Simulation summary

| Compound | Symmetry | Case | Theory | Density of states within about 0.4 eV of the Fermi level [states/eV per atom] |
|---|---|---|---|---|
| CaLaPt4 | F-43m, No. 216 | gold-for-platinum substitution, 1 in every 16 substituted | OFR2 | 0.551 |